Simulation summary

Q: What does r2SCAN give for the (331) surface of CoNiBe2 in Fm-3m (no spin)?
A: The vacuum work function is 4.85 eV.

Q: What does strained cells' levels (r2SCAN, without spin-orbit coupling) give for cubic SnBaO3?
A: The electron deformation potential is 10.7 eV.

Q: What does full matrix elements in PBEsol, on HSE06's bands give for pyrite-type SnO2?
A: The hole mobility calculated with full matrix elements is 3 cm² V⁻¹ s⁻¹.

Task: estimate the r2SCAN result for the (01-12) ordered KTa0.5Nb0.5O3 surface in R3m (remark: may be polar).
Answer: surface energy σ 0.92 J/m2

Task: estimate the phonons alone in r2SCAN, at 300 K result for TiGeSi in Fdd2 (spin-orbit: if heavy).
Answer: phonon-limited electrical resistivity at 300 K 13.19 uOhm cm and r2SCAN electron mean free path at 300 K, including any spin-orbit correction 11.0 nm

Q: What does a photodiode's simulation (drift-diffusion, with HSE06's gap and carriers and r2SCAN+rVV10's spectrum) give for In2SbSe2 in C2/m (wavelength: 980, thickness: 1000, diameter: 20, bias: 1, gap: HSE06, bands: hse06)?
A: The photodiode quantum efficiency (QE) at 980 nm is 0.00 % and the product of 3 dB bandwidth and QE is 0.00 GHz.

Q: What does r2SCAN give for Pd4W in I4/m?
A: The ρ is 13.67 g/cm³, the signed distance to the hull of all other phases (positive above) is 25 meV atom⁻¹, the cohesion energy is 4.94 eV per atom and the DOS at EF is 0.77 per eV per atom.

Q: What does r2SCAN+U give for Ni2(TeO3)F2 in Pnma?
A: The volume is 12.1 Å^3/atom.

Task: estimate the r2SCAN result for the (301) In2AgCa6 surface in P42/mnm.
Answer: surface energy σ 0.64 J/m2

Q: What does r2SCAN+rVV10 give for BaSbO3 in R-3?
A: The ρ is 6.73 g/cm³, the signed distance to the hull of all other phases (positive above) is 37 meV atom⁻¹ and the cohesion energy is 4.96 eV per atom.

Task: estimate the r2SCAN result for YAsSe in Pnma.
Answer: volume 22.4 Å^3/atom

Task: estimate the Boltzmann equation in the hybrid HSE06 result for Fe2SrO4 in P21 (temperature: 300) (remark: without scattering by spins).
Answer: mean phonon thermal conductivity at 300 K from Boltzmann transport with the HSE06 hybrid functional 1.64 W m⁻¹ K⁻¹, smallest principal value of the HSE06 BTE lattice thermal conductivity tensor at 300 K 1.47 W m⁻¹ K⁻¹ and max-to-min anisotropy ratio of the phonon thermal conductivity at 300 K from HSE06 BTE calculations 1.26